Computed values

the reaction cyclo[CCH2CH2CH(O)CHCH2CH2CH]* → cyclo[CCH(O)CH2CH2CCHCH2CH2]* + H* on Ru(0001); optB88-vdW//rev-vdW-DF2 (remark: not checked against measurements); reaction energy (each species adsorbed separately) -0.20 eV
clean Mo(110), reaction Mo(CO)6 → Mo(CO)5* + CO* at a full inhibitor layer of (dimethylamino)trimethylsilane (bound by SiMe3(NMe2) → SiC5H14N* + ½ H2; 2.0 per nm²), 1.54 nm² surface unit cell; optB88-vdW//r²SCAN+rVV10 (remark: not checked against measurements; the inhibitors move aside, over an unknown barrier); reaction energy (from the separated reactants to the adsorbed products) -3.31 eV